CoCp2 adsorbed on hydroxylated α-Al2O3(0001), with 15.3 bridging OH per nm², coverage 0.73 per nm², intact
functional: r2SCAN+rVV10
d_min(H_ads···O_surf), nonbonded: 2.22 Å
largest Δr(Co–C) upon adsorption: 0.071 Å
maximum adsorption-induced C–C bond length change: 0.036 Å

non-crystalline In-Ga oxide of metal composition In:Ga = 1:2, Ga atom (bonded to 4 O; 3.97 Å from the defect) at an O vacancy (charge +2; the missing O was bonded to 4 Ga; nearest metals Ga at 2.1 Å, Ga at 2.1 Å, Ga at 2.1 Å, Ga at 2.2 Å and Ga at 3.3 Å)
functional: r2SCAN
remark: not checked against measurements; a learned potential made the glass; without the cell's charged background, about 0.2 eV higher per unit of positive charge; with the core hole its sign may differ
Ga 1s BE shift (initial state only) vs. mean Ga BE of the defect-free film: 0.42 eV
initial-state contribution to the Ga 1s binding energy shift, referenced to the same atom with no defect present: 0.43 eV

Si(110):H, one H on each top Si atom, after substituting Cl for 4.8 H per nm², 1.25 nm² cell
functional: r2SCAN+rVV10
remark: this method missed its lab check on level shifts
Ev of the slab's upper half relative to E_vac: -5.62 eV
LUMO level of the upper half of the slab relative to vacuum: -4.41 eV

a-HfO2 with an OH site density of 6.7 sites/nm², reaction AsH3 → AsH2* + H* (with the H going to the surface's O), 1.19 nm² cell, gas at 10 Pa
functional: transition-state theory on rev-vdW-DF2//r2SCAN+rVV10
remark: this method missed its lab check on sticking probabilities; one patch of a glass that a learned potential made; other bonds change too
Arrhenius activation energy for reaction from the adsorbed state (250 °C): 0.72 eV
log10 of the forward rate constant from the adsorbed state (s⁻¹) at 250 °C: 4.8
lg(k_rev/s⁻¹), T = 250 °C: 13.0
log10 of the forward rate per site in s⁻¹ at 250 °C, ignoring the reverse reaction: -2.5